Calculated properties

Within DFT (PBE), the beta-tin(IV) nitride (10-10) surface (film thickness 7.6 Å) (remark: doubtful: it includes the strain energy of another functional's geometry) is found to have a surface energy γ of 1.2 J/m^2.

the W3Ti (010) surface [Cmmm] (film thickness 6.7 Å) was studied in EAM (force field), where its surface energy γ equals 2.2 J/m^2.

The (100) surface of NiSi [Pmmn] (7.4 Å film) was studied in DFT (PBEsol), where its surface energy γ equals 1.8 J/m^2.

Within DFT (PBEsol), the (100) surface of TaMnGe4 [C2/m] (16.3 Å film) (remark: doubtful: it includes the strain energy of another functional's geometry) is found to have a surface energy γ of 1.1 J/m^2.

the ZrHfC2 (11-20) surface [R-3m] (film thickness 8.3 Å) was studied in DFT (PBE), where its surface energy γ equals 3.4 J/m^2.

The (110) surface of MnRhP4 [P2/m] (9.7 Å film) was studied in MACE-MPA-0 (machine-learned potential), where its surface energy γ equals 1.0 J/m^2.

Within DFT (PBE), the TiZrSi4 (110) surface [F222] (film thickness 4.3 Å) is found to have a surface energy γ of 1.7 J/m^2.

The (100) surface plane of anatase (titania) (film thickness 7.5 Å) was studied in SevenNet-0 (machine-learned potential), where its surface energy γ equals 0.5 J/m^2. When TiO2 (anatase, I41/amd) is measured, the mean surface energy is 0.74 J/m² (anhydrous surface).

Within DFT-LDA, the scandium aluminate (100) surface [C2/m] (film thickness 18.5 Å) (remark: doubtful: it includes the strain energy of another functional's geometry) is found to have a surface energy γ of 0.8 J/m^2.

The (110) surface of TaWMo2 [Fm-3m] (6.7 Å film) was studied in DFT (PBEsol), where its surface energy γ equals 3.3 J/m^2.

The (111) surface plane of awaruite (FeNi3) (film thickness 6.1 Å) was studied in EAM (force field), where its surface energy γ equals 1.7 J/m^2.

the InAlN2 (11-20) surface [R3m] (film thickness 9.9 Å) was studied in DFT (PBE) (remark: doubtful: it includes the strain energy of another functional's geometry), where its surface energy γ equals 1.3 J/m^2.

Within r2SCAN+rVV10, the GeSiO4 (110) surface [I4_1md] (film thickness 4.3 Å) is found to have a surface energy γ of 1.4 J/m^2.

The (11-20) surface of In3Ga2P2As3 [R3m] (8.3 Å film) was studied in r2SCAN meta-GGA, where its surface energy γ equals 0.6 J/m^2.

the Ge2STe (010) surface [Cm] (film thickness 6.0 Å) was studied in DFT (PBEsol), where its surface energy γ equals 0.4 J/m^2.

Within PET-MAD-S 1.6 (machine-learned potential), the (100) surface of ZrTiGe2Si2 [C2] (8.7 Å film) is found to have a surface energy γ of 1.4 J/m^2.

Within DFT (PBE), the NiIrSi2 (100) surface [Pmn2_1] (film thickness 5.2 Å) is found to have a surface energy γ of 1.9 J/m^2.

the fct iron platinum (110) surface (film thickness 5.7 Å) was studied in SevenNet-0 (machine-learned potential), where its surface energy γ equals 1.8 J/m^2.

the rock-salt tin arsenide (001) surface (film thickness 17.1 Å) was studied in MACE-MPA-0 (machine-learned potential), where its surface energy γ equals 0.3 J/m^2.

the HgMgSeTe (11-20) surface [P3m1] (film thickness 4.4 Å) was studied in PET-MAD-S 1.6 (machine-learned potential), where its surface energy γ equals 0.2 J/m^2.

Within rSCAN, the zinc germanium nitride (11-20) surface [R3m] (film thickness 9.7 Å) (remark: doubtful: it includes the strain energy of another functional's geometry) is found to have a surface energy γ of 1.3 J/m^2.

the InAgAu3 (11-20) surface [P3m1] (film thickness 9.2 Å) was studied in DFT (PBEsol) (remark: doubtful: it includes the strain energy of another functional's geometry), where its surface energy γ equals 0.8 J/m^2.

Within r2SCAN meta-GGA, the (100) surface of Pb4S2SeTe [C2/m] (7.0 Å film) is found to have a surface energy γ of 0.6 J/m^2.

Within MACE-MPA-0 (machine-learned potential), the ruthenium oxide (001) surface [P4_2/mnm] (film thickness 6.2 Å) is found to have a surface energy γ of 1.6 J/m^2.

The (11-20) surface of GaAlSb2 [R3m] (4.4 Å film) was studied in PBE+D3(BJ) (remark: doubtful: it includes the strain energy of another functional's geometry), where its surface energy γ equals 0.6 J/m^2.

The (11-20) surface of wurtzite CdTe [P63mc] (9.2 Å film) was studied in DFT (PBEsol), where its surface energy γ equals 0.2 J/m^2.

the Nb2HfCN2 (001) surface [Immm] (film thickness 18.8 Å) was studied in DFT (PBEsol), where its surface energy γ equals 2.3 J/m^2.

Within r2SCAN+D3(BJ), the (10-10) surface of ScInN2 [R-3m] (4.7 Å film) is found to have a surface energy γ of 2.9 J/m^2.

Within DFT (PBE), the TiSiGe (100) surface [Fdd2] (film thickness 6.1 Å) (remark: doubtful: it includes the strain energy of another functional's geometry) is found to have a surface energy γ of 1.8 J/m^2.

Within rigid-ion Morse (force field), the ZnMg3O4 (010) surface [C2/m] (film thickness 6.0 Å) is found to have a surface energy γ of 2.0 J/m^2.

The (0001) surface of Ti3Pb [P63/mmc] (9.5 Å film) was studied in SevenNet-0 (machine-learned potential), where its surface energy γ equals 1.1 J/m^2.

Within DFT (PBE), the molybdenum digermanide (001) surface [Pnma] (film thickness 4.3 Å) (remark: doubtful: it includes the strain energy of another functional's geometry) is found to have a surface energy γ of 2.1 J/m^2.